{"formula": "wurtzite GaN", "sg": "P63mc, no. 186", "case": "Mg_{Ga}–Mn_{Ga} pair, charge -1, spin 2, about Cs symmetry, nucleus: Ga with 4 N at 1.92 to 1.96 Å, 3.21 Å from the atom with the most spin, mean of 2 alike", "xc": "DD-PBE0 on HSE06 geometries", "nuclear quadrupole coupling constant (NQCC) of gallium-69 [MHz]": -10.8, "Voronoi atomic spin population ρ [electrons]": 0.008}